Task: estimate the r2SCAN meta-GGA result for the Y 3d core level of Y6MoO12 [R-3] (reference: yttrium, in space group 194).
Answer: binding energy from the valence band top 154.64 eV, binding energy shift -1.16 eV, initial state part of the shift -3.49 eV and screening part of the shift 2.33 eV

Q: What does r2SCAN+rVV10 give for Cs3Nb2Br9 [P6_3/mmc]?
A: The mean on site force constant (Cs) is 24 N/m, the mean on site force constant (Nb) is 230 N/m and the mean on site force constant (Br) is 68 N/m.

Task: estimate the r2SCAN meta-GGA result for Mg2ZnRuO6 [R3] (for T = 600 K).
Answer: frequency below which heat is carried (50%) 63 cm-1 and frequency below which heat is carried (90%) 247 cm-1

Q: What does r2SCAN meta-GGA give for CaZnSn [P6_3mc]?
A: The electron phonon coupling lambda is 0.09, the three lowest branches share of lambda is 27 %, the superconducting temperature is 0.00 K, the superconducting temperature anisotropic is 0.00 K, the Sommerfeld coefficient with phonon enhancement is 0.65 mJ/(K² mol of formula units) and the states of both spins at Fermi level is 0.08 per eV per atom.